Calculated properties

| Formula | Symmetry | Case | Functional | Remark | Result |
|---|---|---|---|---|---|
| LaCoGe2 | Cmcm | - | DFT-PBEsol | - | formation energy -0.7 eV/atom |
| Mn3B2 (101) | P4/mbm | 5.1 Å film | AM05 | - | density of states within about 0.2 eV of the Fermi level 0.928 states/eV per atom; spin polarisation near the Fermi level 21.97 %; largest spin moment on one atom 3.037 μB |
| AlB2-type MgB2 | - | - | BEEF-vdW | - | density of states within about 0.4 eV of the Fermi level 0.217 states/eV per atom |
| C14 MgIr2 (10-10) | - | 4.5 Å film | optPBE-vdW | doubtful: it includes the strain energy of another functional's geometry | surface energy 1.9 J/m2 |
| InGa3P2As2 | Cm | - | LAK | doubtful: it includes the strain energy of another functional's geometry | formation energy -0.5 eV/atom |
| PdAu4Ag3 | - | (100) film, about 10 Å thick ({110} on the underlying tetragonal axes), with Li for the outermost Ag | hybrid DFT (HSE06) | - | work function 4.2 eV |
| MnFe2PtNi4 | Amm2 | - | DFT (r2SCAN) | - | density of states within about 0.4 eV of the Fermi level 0.579 states/eV per atom; spin polarisation near the Fermi level -52.86 %; shear modulus (Hill average) 80.70 GPa; Young's modulus (Hill average) 212.0 GPa; largest spin moment on one atom 3.731 μB; energy of mixing from Mn3PtNi4 and Fe3PtNi4 in the Cmmm structure 11.45 meV/atom |
| Zr2CrZn | P4/mmm | Cr-site Fe, 1 in 8 | r2SCAN+rVV10 | - | substitution energy -2.6 eV |
| La2Pd3RuGe4 | P-4m2 | neutral Ru on the Pd site (5-fold site), 30-atom cell, from the pure elements | DFT-PBEsol | - | formation energy 0.9 eV |
| SrWGaO5 (110) | C2/c | 10.3 Å film | DFT-PBEsol | - | surface energy 0.8 J/m2 |
| ordered Mg0.5Zn0.5Rh | P4/mmm | neutral Mg on the Zn site, 32-atom cell | hybrid DFT (HSE06) | - | density of states within about 0.4 eV of the Fermi level 0.372 states/eV per atom |
| Hf4ZrS9Te | P3m1 | neutral S vacancy (site 8 of 9), 45-atom cell | r2SCAN+rVV10+SOC | - | density of states within about 0.4 eV of the Fermi level 0.287 states/eV per atom |
| BaPdZnSb2 (110) | P4/nmm | 7.1 Å film | DFT-PBEsol | - | work function 3.9 eV |
| LaPdAl11 | P-1 | neutral Al vacancy (next to 10 Al), 26-atom cell | DFT (r2SCAN) | - | density of states within about 0.4 eV of the Fermi level 0.402 states/eV per atom |
| TlInB2O6 | R-3 | - | DFT (r2SCAN) | - | electron effective mass 0.46 m_e |
| ordered GeS1.5Se0.5 | Cm | S-site P (site 2 of 3), 16.7% P | HSE06+D3(BJ) | - | calculated widest gap near the Fermi level 1.397 eV; calculated gap between filled and empty levels 1.397 eV; net spin moment of the cell 1 μB; largest spin moment on one atom 0.339 μB |
| Ca2Pt4Ga3Al | P-4m2 | neutral Ca vacancy, 30-atom cell | hybrid DFT (HSE06) | - | density of states within about 0.4 eV of the Fermi level 0.338 states/eV per atom |
| RuIr3O8 | R-3 | neutral O vacancy (next to 2 Ir and 1 Ru), 24-atom cell, from the pure elements | vdW-DF2 | doubtful: it includes the strain energy of another functional's geometry | formation energy 3.3 eV |
| PtPdAgGa | P4mm | - | HISS | - | density of states within about 0.4 eV of the Fermi level 0.208 states/eV per atom; shear modulus (Hill average) 54.93 GPa; Young's modulus (Hill average) 147.1 GPa; elastic constant C11 236.9 GPa; elastic constant C12 104.4 GPa; elastic constant C13 125.0 GPa |
| InSn2Te3 (11-20) | P-3m1 | 4.4 Å film | r2SCAN+SOC | doubtful: it includes the strain energy of another functional's geometry | surface energy 0.2 J/m2 |
| Sc4RuCu | P4/mmm | - | DFT (r2SCAN) | - | density of states within about 0.4 eV of the Fermi level 0.845 states/eV per atom |
| hexagonal La2O3 | P-3m1 | (10-11) surface, 8.9 Å film | DFT (r2SCAN) | - | surface energy 1.2 J/m2 |
| Ga4Al4P7As | R3m | - | hybrid DFT (HSE06) | - | calculated widest gap near the Fermi level 1.751 eV; calculated gap between filled and empty levels 1.751 eV |
| CaScSe2 (11-20) | R-3m | 7.9 Å film | DFT (LDA) | doubtful: it includes the strain energy of another functional's geometry | surface energy 1.0 J/m2 |
| CrIr5 | Cmmm | (010) surface, 5.7 Å film | DFT-PBEsol | - | mean distance to the nearest neighbour 2.591 Å; distance between the film's outermost nuclei 3.534 Å; shortest distance between two atoms 2.590 Å |
| Mo2CoAl9 | P1 | neutral Al vacancy (site 2 of 5), 36-atom cell | DFT (r2SCAN) | - | mean outward shift of the defect site's first shell of neighbours -0.045 Å; largest shift of a host atom 0.177 Å |
| In3GaAs2Sb2 | Pmm2 | Bi substituting for Sb, 1 in 8 | DFT (r2SCAN) | - | lattice constant a 4.393 Å; lattice constant b 8.846 Å; lattice constant c 6.257 Å; mean distance from the doped site to its 4 nearest neighbours 2.818 Å; change in volume per atom 0.586 % |
| SrLaCuSe3 (010) | P2_1/m | 6.2 Å film | hybrid DFT (HSE06) | - | mean distance to the nearest neighbour 2.647 Å; distance between the film's outermost nuclei 5.398 Å; shortest distance between two atoms 2.380 Å |
| ScPtNiSn (110) | F-43m | 6.8 Å film | r2SCAN+rVV10 | - | work function 4.1 eV |
| ScNi2P2 | I4/mmm | neutral Ni vacancy, 25-atom cell | DFT-PBEsol | - | density of states within about 0.4 eV of the Fermi level 0.356 states/eV per atom |
| Nb4CuGaC2 (11-20) | P-6m2 | 6.2 Å film | DFT (r2SCAN) | - | work function 3.4 eV |
| Co2Pt2NiAl (110) | P4mm | 7.6 Å film | DFT (LDA) | - | density of states within about 0.2 eV of the Fermi level 1.331 states/eV per atom; largest spin moment on one atom 1.988 μB |